Relaxed structures from a DFT study of interstitial Li at the C core of the Frank partial of vacancy type in SiC (P63mc)

They can include metastable forms and reference structures, such as a clean host or a free molecule. Learned potentials proposed many of the starting structures, and made any amorphous part.

The defect in the dipole's cell (C360LiSi360, net moment 1 μB), relaxed in r2SCAN:
721
Lattice="15.9459 -19.0004 0.0069 16.0182 19.0004 0.1043 0 0 12.3107" pbc="T T T"
Si 21.264 -10.88 0.046
Si 19.474 -8.432 0.049
C 14.201 -6.491 0.048
C 10.744 -3.775 0.026
C 21.253 -8.992 0.053
Si 24.8 -8.038 0.065
C 19.483 -6.544 0.071
Si 15.986 -5.929 0.066
Si 21.238 -5.864 0.075
C 16.036 -4.059 0.102
C 21.256 -3.998 0.094
Si 17.799 -3.436 0.109
Si 12.573 -3.341 0.086
C 17.881 -1.564 0.149
C 12.758 -1.518 0.143
C 8.993 2.875 0.135
Si 21.249 3.991 0.147
C 10.691 5.61 0.122
Si 7.116 5.755 0.072
C 16.012 5.931 0.124
C 21.276 5.852 0.106
Si 12.46 6.377 0.122
Si 17.771 6.572 0.116
C 7.126 7.661 0.068
C 12.47 8.256 0.099
C 17.77 8.465 0.091
Si 10.661 8.684 0.089
Si 15.993 9.079 0.092
C 10.665 10.565 0.067
Si 11.054 -0.883 0.218
Si 16.14 -0.936 0.157
Si 21.362 -0.913 0.151
C 16.128 0.93 0.192
Si 14.39 1.548 0.207
Si 19.541 1.552 0.222
C 14.296 3.41 0.165
C 19.493 3.423 0.156
Si 10.736 3.752 0.161
Si 16.033 4.056 0.154
C 11.043 0.915 0.297
C 21.277 0.917 0.304
Si 9.219 1.042 0.435
Li 8.427 -1.25 1.145
C 4.453 -0.346 1.34
Si 6.283 0.318 1.251
C 25.257 0.462 1.345
C 8.031 -3.29 1.396
C 2.624 -2.899 1.443
Si 4.447 -2.295 1.415
Si 0.778 0.326 1.424
C 16.775 -16.751 1.47
C 18.614 -14.196 1.522
C 13.232 -14.038 1.5
Si 15.03 -13.488 1.513
C 15.043 -11.571 1.543
C 9.731 -11.101 1.517
Si 13.288 -10.826 1.535
C 7.947 -8.39 1.499
Si 11.52 -8.158 1.537
C 6.174 -5.665 1.474
Si 7.985 -5.221 1.458
Si 24.23 -1.103 1.539
C 30.886 -0.306 1.536
Si 27.183 0.532 1.478
C 6.304 2.335 1.484
Si 2.655 2.883 1.472
Si 20.402 -13.508 1.551
C 20.4 -11.581 1.577
Si 18.607 -10.992 1.563
C 18.599 -9.094 1.581
C 13.27 -8.936 1.553
C 23.926 -8.743 1.603
Si 16.831 -8.456 1.576
Si 22.119 -8.302 1.597
C 16.847 -6.567 1.602
C 22.12 -6.434 1.611
C 11.527 -6.282 1.555
Si 18.612 -5.935 1.613
Si 13.344 -5.834 1.59
Si 23.867 -5.709 1.601
C 18.651 -4.063 1.642
C 13.403 -3.984 1.636
C 23.846 -3.889 1.598
Si 15.188 -3.417 1.648
Si 20.4 -3.403 1.642
Si 9.945 -3.122 1.597
Si 25.499 -2.975 1.592
C 29.108 -2.933 1.566
C 27.363 2.521 1.562
Si 29.184 3.026 1.575
Si 23.877 3.8 1.577
C 8.027 5.232 1.625
C 23.932 5.647 1.587
Si 25.754 6.002 1.6
Si 20.415 6.509 1.643
C 9.797 7.989 1.631
Si 7.982 8.38 1.609
C 15.125 8.424 1.635
C 20.419 8.392 1.621
Si 23.995 8.721 1.607
Si 13.332 8.944 1.633
Si 18.656 9.077 1.626
C 13.321 10.844 1.609
C 18.642 10.976 1.607
Si 11.512 11.3 1.603
Si 22.208 11.417 1.601
Si 16.858 11.634 1.604
C 11.497 13.215 1.59
C 16.841 13.557 1.583
Si 13.217 14.089 1.581
Si 18.636 14.175 1.575
Si 14.968 16.756 1.554
C 15.288 -1.554 1.697
C 20.495 -1.543 1.683
C 10.266 -1.391 1.728
Si 13.555 -0.924 1.72
Si 18.736 -0.936 1.693
Si 16.96 1.562 1.731
Si 8.043 3.322 1.655
C 11.68 3.328 1.713
C 16.897 3.439 1.696
C 22.092 3.361 1.69
Si 13.412 3.991 1.699
Si 18.642 4.056 1.691
C 13.374 5.844 1.666
C 18.642 5.933 1.658
Si 9.779 6.106 1.652
Si 15.127 6.537 1.659
C 13.567 0.923 1.755
C 18.698 0.928 1.751
Si 11.826 1.51 1.806
Si 22.167 1.515 1.881
C 8.401 0.398 2.114
C 7.174 -0.446 2.662
Si 24.477 1.275 2.831
Si 7.182 -2.515 2.929
Si 3.542 0.312 2.924
C 14.037 -16.692 3.005
Si 15.868 -16.096 3.015
C 15.911 -14.172 3.048
Si 12.381 -13.299 3.044
Si 8.848 -7.855 3.038
C 8.836 -5.955 3.016
Si 5.316 -4.944 3.006
C 5.347 -2.99 2.964
C 1.703 -0.323 2.956
C 28.056 -0.27 3.039
C 3.573 2.243 3.006
Si 5.385 2.931 3.036
Si 17.711 -13.553 3.065
C 17.717 -11.635 3.095
C 12.384 -11.386 3.07
Si 15.943 -10.969 3.087
Si 21.264 -10.879 3.125
Si 10.638 -10.573 3.059
C 15.938 -9.074 3.108
C 21.253 -8.992 3.131
C 10.602 -8.683 3.071
Si 14.181 -8.369 3.1
Si 19.474 -8.431 3.127
Si 24.8 -8.038 3.143
C 14.201 -6.491 3.126
C 19.483 -6.544 3.149
C 24.802 -6.167 3.139
Si 15.986 -5.929 3.145
Si 10.675 -5.608 3.108
Si 26.522 -5.267 3.135
Si 22.993 -3.315 3.136
C 26.494 -3.338 3.128
Si 28.157 -2.333 3.1
C 23.158 -1.419 3.11
Si 29.955 0.356 3.073
C 24.697 3.093 3.094
Si 26.542 3.324 3.111
C 5.377 4.887 3.087
C 26.601 5.246 3.135
Si 23.075 6.329 3.138
C 7.126 7.664 3.147
C 23.078 8.204 3.144
C 10.665 10.566 3.145
C 21.306 10.85 3.141
C 15.975 10.983 3.147
Si 14.175 11.554 3.144
Si 19.54 11.588 3.14
C 14.147 13.495 3.123
C 19.531 13.511 3.118
Si 15.927 14.189 3.118
C 15.899 16.118 3.095
Si 17.721 16.753 3.084
Si 21.238 -5.863 3.152
C 16.036 -4.06 3.181
C 21.256 -3.998 3.172
C 10.732 -3.769 3.181
Si 17.799 -3.436 3.187
Si 12.56 -3.336 3.187
C 17.88 -1.564 3.227
Si 16.139 -0.936 3.238
Si 21.362 -0.913 3.228
C 9.018 2.958 3.24
C 14.296 3.41 3.241
C 19.494 3.423 3.234
Si 10.747 3.78 3.244
Si 21.249 3.991 3.224
Si 16.034 4.056 3.231
C 10.699 5.629 3.2
Si 7.115 5.759 3.152
C 16.012 5.931 3.202
C 21.276 5.852 3.184
Si 12.464 6.385 3.2
Si 17.771 6.572 3.194
C 12.472 8.261 3.177
C 17.77 8.465 3.169
Si 10.662 8.685 3.168
Si 21.323 8.958 3.155
Si 15.993 9.079 3.169
C 12.71 -1.51 3.28
Si 10.979 -0.88 3.282
C 16.128 0.93 3.27
Si 14.39 1.548 3.282
Si 19.541 1.552 3.299
C 11.018 0.914 3.354
C 21.277 0.917 3.381
Si 9.212 1.123 3.524
Si 6.303 0.252 4.323
C 4.463 -0.352 4.436
C 25.258 0.462 4.422
C 16.775 -16.751 4.549
Si 7.975 -5.229 4.538
C 8.002 -3.319 4.487
C 2.624 -2.9 4.52
Si 4.449 -2.299 4.499
Si 0.778 0.326 4.505
C 18.614 -14.196 4.601
C 13.232 -14.038 4.578
Si 15.03 -13.488 4.591
Si 20.402 -13.509 4.632
C 15.043 -11.571 4.62
C 9.731 -11.101 4.595
Si 18.607 -10.993 4.642
Si 13.288 -10.826 4.613
C 13.271 -8.937 4.632
C 7.946 -8.387 4.577
Si 11.52 -8.16 4.62
C 11.532 -6.287 4.643
C 6.167 -5.671 4.552
C 29.108 -2.933 4.644
Si 24.23 -1.103 4.616
C 30.886 -0.305 4.615
Si 27.183 0.532 4.556
C 6.342 2.301 4.559
C 27.363 2.521 4.64
Si 2.655 2.882 4.552
Si 14.968 16.756 4.632
C 20.4 -11.581 4.657
C 18.599 -9.094 4.659
C 23.925 -8.742 4.681
Si 16.832 -8.456 4.654
Si 22.119 -8.302 4.675
C 16.848 -6.567 4.68
C 22.12 -6.434 4.688
Si 18.613 -5.935 4.691
Si 13.347 -5.837 4.67
Si 23.867 -5.709 4.679
C 18.651 -4.063 4.719
C 13.41 -3.988 4.718
C 23.847 -3.889 4.675
Si 15.191 -3.418 4.728
Si 20.4 -3.403 4.719
Si 9.826 -3.015 4.684
Si 25.499 -2.975 4.67
Si 29.184 3.026 4.653
Si 8.038 3.345 4.733
Si 23.877 3.8 4.654
C 8.02 5.246 4.713
C 23.932 5.646 4.665
C 13.374 5.843 4.743
C 18.642 5.933 4.736
Si 25.753 6.002 4.678
Si 9.777 6.108 4.731
Si 15.127 6.537 4.738
Si 20.416 6.51 4.72
C 9.797 7.99 4.712
Si 7.981 8.38 4.689
C 15.125 8.424 4.713
C 20.419 8.393 4.698
Si 23.995 8.722 4.685
Si 13.331 8.944 4.711
Si 18.656 9.079 4.703
C 13.321 10.844 4.687
C 18.643 10.979 4.683
Si 11.512 11.3 4.681
Si 22.204 11.417 4.679
Si 16.859 11.634 4.682
C 11.497 13.215 4.668
C 16.842 13.557 4.66
Si 13.217 14.089 4.659
Si 18.638 14.175 4.653
C 15.291 -1.554 4.778
C 20.496 -1.542 4.761
Si 13.562 -0.918 4.802
Si 18.736 -0.936 4.77
C 13.565 0.926 4.83
C 18.698 0.929 4.828
Si 16.96 1.563 4.808
C 11.685 3.321 4.787
C 16.898 3.44 4.774
C 22.092 3.361 4.767
Si 13.415 3.989 4.777
Si 18.642 4.057 4.768
C 9.947 -1.18 4.868
Si 11.823 1.502 4.873
Si 22.168 1.516 4.958
C 8.765 -0.062 5.122
C 7.271 -0.545 5.688
Si 24.477 1.275 5.908
C 5.345 -2.999 6.043
Si 7.18 -2.501 5.977
C 1.707 -0.323 6.035
Si 3.55 0.309 6.004
C 14.036 -16.692 6.083
Si 15.868 -16.096 6.093
C 15.911 -14.172 6.126
Si 17.71 -13.553 6.143
Si 12.381 -13.299 6.121
C 12.384 -11.387 6.147
Si 10.637 -10.574 6.138
C 10.601 -8.685 6.149
Si 8.85 -7.852 6.116
C 8.838 -5.951 6.093
Si 5.314 -4.945 6.084
C 28.056 -0.27 6.117
C 3.58 2.241 6.082
Si 5.4 2.917 6.111
C 17.717 -11.635 6.173
Si 15.943 -10.969 6.165
Si 21.263 -10.878 6.204
C 15.939 -9.075 6.186
C 21.253 -8.991 6.209
Si 14.182 -8.369 6.178
Si 19.474 -8.431 6.204
Si 24.8 -8.038 6.221
C 14.204 -6.492 6.205
C 19.484 -6.545 6.226
C 24.802 -6.167 6.217
Si 15.988 -5.93 6.223
Si 21.239 -5.864 6.23
Si 10.669 -5.575 6.171
Si 26.522 -5.267 6.213
C 21.257 -3.998 6.249
C 10.715 -3.71 6.222
Si 22.994 -3.315 6.213
C 26.494 -3.338 6.206
Si 28.156 -2.333 6.178
C 23.159 -1.419 6.187
Si 29.955 0.356 6.151
C 24.697 3.093 6.171
Si 26.542 3.324 6.188
C 5.379 4.878 6.165
C 26.6 5.246 6.212
Si 7.112 5.761 6.236
Si 23.074 6.329 6.216
C 7.125 7.665 6.229
C 23.077 8.204 6.222
C 17.77 8.465 6.246
Si 10.661 8.685 6.246
Si 21.323 8.957 6.232
Si 15.993 9.079 6.247
C 10.665 10.566 6.223
C 21.305 10.849 6.22
C 15.976 10.983 6.225
Si 14.176 11.554 6.221
Si 19.539 11.588 6.218
C 14.148 13.495 6.201
C 19.529 13.509 6.196
Si 15.928 14.189 6.195
C 15.9 16.118 6.173
Si 17.722 16.753 6.162
C 16.04 -4.061 6.259
Si 17.801 -3.437 6.265
Si 12.556 -3.337 6.256
C 17.882 -1.563 6.305
C 12.694 -1.511 6.34
Si 16.141 -0.935 6.315
Si 21.363 -0.912 6.305
C 16.126 0.931 6.346
C 8.989 2.868 6.289
C 14.297 3.411 6.32
C 19.494 3.423 6.311
Si 10.737 3.745 6.314
Si 21.249 3.991 6.302
Si 16.035 4.057 6.309
C 10.69 5.606 6.276
C 16.012 5.931 6.28
C 21.276 5.852 6.261
Si 12.459 6.376 6.277
Si 17.772 6.572 6.271
C 12.469 8.255 6.254
Si 10.981 -0.871 6.379
C 11.044 0.919 6.446
Si 14.388 1.551 6.359
Si 19.541 1.553 6.376
C 21.278 0.917 6.458
Si 9.223 1.022 6.559
Si 6.353 0.238 7.386
C 4.487 -0.353 7.504
C 25.257 0.462 7.5
C 16.777 -16.751 7.626
C 6.168 -5.673 7.629
Si 7.974 -5.224 7.612
C 8.002 -3.315 7.554
C 2.625 -2.899 7.598
Si 4.453 -2.302 7.571
Si 0.78 0.326 7.582
Si 27.182 0.532 7.633
C 6.346 2.289 7.642
Si 2.659 2.881 7.628
C 18.614 -14.198 7.678
C 13.231 -14.038 7.655
Si 15.029 -13.488 7.668
Si 20.403 -13.514 7.709
C 15.042 -11.57 7.698
C 20.4 -11.585 7.733
C 9.73 -11.103 7.672
Si 18.608 -10.994 7.719
Si 13.286 -10.825 7.69
C 18.601 -9.095 7.737
C 13.268 -8.934 7.708
Si 16.833 -8.457 7.732
C 7.946 -8.389 7.653
Si 11.517 -8.152 7.691
C 11.526 -6.27 7.708
Si 13.347 -5.835 7.743
Si 25.499 -2.976 7.748
C 29.108 -2.933 7.721
Si 24.23 -1.103 7.694
C 30.886 -0.305 7.693
C 27.363 2.521 7.717
Si 29.184 3.026 7.73
Si 23.876 3.8 7.732
C 23.932 5.646 7.743
C 11.497 13.215 7.745
C 16.841 13.557 7.738
Si 13.217 14.089 7.736
Si 18.638 14.175 7.73
Si 14.968 16.756 7.709
C 23.927 -8.743 7.759
Si 22.12 -8.302 7.753
C 16.851 -6.569 7.757
C 22.12 -6.435 7.766
Si 18.615 -5.936 7.768
Si 23.868 -5.709 7.757
C 18.654 -4.063 7.796
C 13.406 -3.986 7.789
C 23.846 -3.889 7.753
Si 15.19 -3.418 7.802
Si 20.402 -3.403 7.796
Si 9.824 -3.011 7.761
C 15.284 -1.554 7.849
C 20.499 -1.543 7.837
Si 18.741 -0.936 7.846
Si 8.038 3.31 7.801
C 22.092 3.36 7.845
Si 18.643 4.057 7.846
C 8.027 5.221 7.782
C 13.372 5.842 7.82
C 18.642 5.933 7.813
Si 25.753 6.001 7.755
Si 9.777 6.098 7.807
Si 15.126 6.537 7.815
Si 20.416 6.509 7.798
C 9.797 7.983 7.787
Si 7.983 8.379 7.767
C 15.124 8.423 7.79
C 20.419 8.392 7.776
Si 23.995 8.721 7.762
Si 13.33 8.942 7.788
Si 18.656 9.078 7.78
C 13.321 10.842 7.764
C 18.643 10.978 7.761
Si 11.512 11.3 7.759
Si 22.205 11.415 7.756
Si 16.859 11.634 7.759
Si 13.555 -0.916 7.873
C 13.57 0.927 7.91
C 18.699 0.929 7.905
Si 16.961 1.564 7.884
C 11.681 3.32 7.866
C 16.898 3.44 7.851
Si 13.412 3.99 7.854
C 9.953 -1.18 7.957
Si 11.83 1.504 7.962
Si 22.167 1.515 8.036
C 8.766 -0.07 8.212
C 7.281 -0.558 8.774
Si 7.18 -2.511 9.042
Si 24.476 1.276 8.986
C 5.344 -3.002 9.12
C 1.712 -0.323 9.11
Si 3.561 0.309 9.075
C 14.036 -16.691 9.159
Si 15.868 -16.096 9.169
C 15.91 -14.172 9.203
Si 17.709 -13.553 9.219
Si 12.381 -13.299 9.199
C 17.716 -11.635 9.25
C 12.384 -11.387 9.225
Si 15.943 -10.969 9.242
Si 10.637 -10.575 9.212
C 10.601 -8.686 9.221
Si 8.851 -7.855 9.191
C 8.839 -5.957 9.166
Si 10.67 -5.578 9.245
Si 5.313 -4.949 9.16
C 28.055 -0.27 9.195
Si 29.953 0.356 9.227
C 3.582 2.24 9.159
Si 5.401 2.911 9.19
C 24.697 3.093 9.249
C 5.38 4.875 9.241
Si 17.72 16.753 9.237
Si 21.265 -10.88 9.279
C 15.939 -9.075 9.263
C 21.254 -8.993 9.286
Si 14.183 -8.37 9.253
Si 19.475 -8.432 9.282
Si 24.8 -8.038 9.298
C 14.205 -6.493 9.278
C 19.484 -6.545 9.305
C 24.802 -6.168 9.295
Si 15.989 -5.931 9.298
Si 21.239 -5.864 9.308
Si 26.523 -5.268 9.291
C 16.042 -4.061 9.332
C 21.257 -3.998 9.328
C 10.716 -3.713 9.295
Si 17.803 -3.437 9.34
Si 12.559 -3.339 9.331
Si 22.994 -3.315 9.292
C 26.494 -3.338 9.284
Si 28.156 -2.333 9.255
C 23.158 -1.419 9.266
Si 26.542 3.324 9.266
C 26.6 5.246 9.29
Si 7.116 5.75 9.307
C 21.276 5.852 9.339
Si 23.075 6.329 9.293
Si 17.771 6.572 9.349
C 7.127 7.657 9.303
C 23.077 8.204 9.299
C 12.469 8.254 9.332
C 17.77 8.464 9.324
Si 10.661 8.682 9.323
Si 21.322 8.956 9.31
Si 15.992 9.079 9.324
C 10.665 10.564 9.3
C 21.305 10.847 9.297
C 15.975 10.982 9.302
Si 14.175 11.553 9.299
Si 19.539 11.586 9.296
C 14.147 13.495 9.278
C 19.528 13.508 9.274
Si 15.927 14.189 9.273
C 15.899 16.118 9.25
C 17.887 -1.564 9.377
C 12.699 -1.513 9.412
Si 16.149 -0.934 9.384
Si 21.363 -0.913 9.383
C 16.13 0.932 9.423
Si 14.393 1.553 9.437
C 8.988 2.863 9.367
C 14.297 3.412 9.396
C 19.494 3.423 9.389
Si 10.736 3.746 9.393
Si 21.249 3.991 9.38
Si 16.034 4.057 9.387
C 10.689 5.605 9.354
C 16.012 5.931 9.357
Si 12.459 6.375 9.355
Si 10.985 -0.875 9.468
C 11.047 0.914 9.531
C 21.277 0.917 9.536
Si 19.541 1.552 9.454
Si 9.23 1.022 9.643
Si 6.35 0.23 10.469
C 8.004 -3.339 10.615
Si 4.441 -2.305 10.641
C 4.486 -0.357 10.582
C 25.257 0.462 10.578
C 16.775 -16.751 10.701
C 13.231 -14.038 10.733
Si 15.03 -13.488 10.746
C 9.731 -11.102 10.749
C 7.947 -8.389 10.731
C 6.166 -5.678 10.706
Si 7.976 -5.242 10.685
C 2.619 -2.901 10.674
Si 0.778 0.326 10.655
Si 27.182 0.531 10.711
C 6.344 2.289 10.726
Si 2.655 2.883 10.702
C 18.614 -14.196 10.754
Si 20.402 -13.508 10.782
C 15.043 -11.571 10.775
C 20.4 -11.581 10.808
Si 18.607 -10.992 10.795
Si 13.288 -10.826 10.768
C 18.6 -9.094 10.814
C 13.271 -8.937 10.785
C 23.926 -8.744 10.836
Si 16.832 -8.456 10.809
Si 22.12 -8.303 10.83
Si 11.521 -8.162 10.764
C 16.848 -6.567 10.835
C 22.12 -6.435 10.844
C 11.533 -6.289 10.773
Si 18.613 -5.935 10.846
Si 13.35 -5.839 10.817
Si 23.867 -5.709 10.834
C 23.846 -3.889 10.831
Si 9.83 -3.028 10.843
Si 25.499 -2.975 10.826
C 29.108 -2.933 10.799
Si 24.23 -1.103 10.772
C 30.885 -0.305 10.768
C 27.363 2.52 10.795
Si 29.184 3.026 10.807
Si 23.877 3.8 10.81
C 23.932 5.646 10.82
Si 25.754 6.001 10.833
Si 7.983 8.378 10.842
Si 23.995 8.721 10.839
C 13.321 10.842 10.842
C 18.642 10.976 10.838
Si 11.512 11.299 10.836
Si 22.203 11.412 10.833
Si 16.858 11.633 10.837
C 11.497 13.215 10.823
C 16.84 13.556 10.815
Si 13.217 14.089 10.814
Si 18.635 14.173 10.807
Si 14.967 16.756 10.786
C 18.651 -4.063 10.874
C 13.415 -3.992 10.857
Si 15.196 -3.419 10.874
Si 20.4 -3.403 10.875
C 15.307 -1.555 10.915
C 20.496 -1.543 10.916
Si 13.585 -0.915 10.934
Si 18.737 -0.936 10.925
Si 8.04 3.312 10.881
C 11.681 3.323 10.943
C 16.897 3.439 10.929
C 22.092 3.361 10.923
Si 13.412 3.99 10.932
Si 18.642 4.056 10.924
C 8.027 5.222 10.859
C 13.373 5.842 10.899
C 18.642 5.933 10.891
Si 9.777 6.1 10.885
Si 15.127 6.537 10.893
Si 20.416 6.509 10.876
C 9.798 7.984 10.865
C 15.125 8.424 10.868
C 20.419 8.393 10.854
Si 13.33 8.942 10.866
Si 18.656 9.077 10.858
C 9.961 -1.193 11.046
C 13.574 0.929 10.984
C 18.699 0.929 10.983
Si 11.831 1.508 11.045
Si 16.96 1.562 10.963
Si 22.167 1.516 11.114
C 8.768 -0.087 11.316
C 7.267 -0.593 11.849
Si 7.126 -2.578 12.068
Si 3.542 0.313 12.146
Si 24.476 1.276 12.064
C 14.036 -16.692 12.237
Si 15.868 -16.096 12.247
C 8.838 -5.956 12.246
Si 5.304 -4.963 12.237
C 5.316 -3.02 12.192
C 1.703 -0.322 12.183
C 3.573 2.245 12.231
C 15.911 -14.172 12.28
Si 17.71 -13.553 12.297
Si 12.381 -13.299 12.276
C 17.717 -11.634 12.327
C 12.384 -11.386 12.302
Si 15.943 -10.969 12.32
Si 10.638 -10.573 12.291
C 15.938 -9.074 12.341
C 10.603 -8.683 12.3
Si 14.181 -8.369 12.332
Si 8.849 -7.856 12.271
Si 10.681 -5.612 12.307
Si 28.156 -2.333 12.333
C 23.158 -1.419 12.343
C 28.056 -0.27 12.272
Si 29.954 0.356 12.305
Si 5.384 2.936 12.261
C 24.697 3.093 12.327
Si 26.542 3.324 12.344
C 5.376 4.889 12.312
C 15.899 16.118 12.328
Si 17.72 16.753 12.316
C 24.802 -6.168 12.372
Si 26.522 -5.268 12.368
Si 22.993 -3.315 12.369
C 26.494 -3.338 12.361
C 26.601 5.246 12.368
Si 23.074 6.329 12.371
C 23.078 8.204 12.377
Si 21.323 8.957 12.389
C 21.305 10.849 12.377
C 15.975 10.983 12.38
Si 14.175 11.553 12.376
Si 19.536 11.583 12.374
C 14.147 13.495 12.356
C 19.523 13.502 12.352
Si 15.927 14.189 12.351
